According to HSE, MgSbS2I (C2/m) has a theoretical E$_g$ (direct) of 2.04 eV, a theoretical energy gap including spin-orbit interaction of 1.85 eV and a theoretical direct gap E$_g$,dir with spin-orbit coupling included of 1.87 eV.

According to HSE, CsKS (Pnma) has a theoretical E$_g$ (direct) of 3.59 eV and a theoretical energy gap including spin-orbit interaction of 3.58 eV.

According to HSE, Ca$_2$CrF$_6$ (P4$_2$/mnm) has a theoretical E$_g$ (direct) of 3.58 eV.

According to HSE, C$_8$H$_4$BrN$_2$OTl (P2$_1$/c) has a theoretical E$_g$ (direct) of 3.12 eV, a theoretical energy gap including spin-orbit interaction of 3.00 eV and a theoretical direct gap E$_g$,dir with spin-orbit coupling included of 3.10 eV.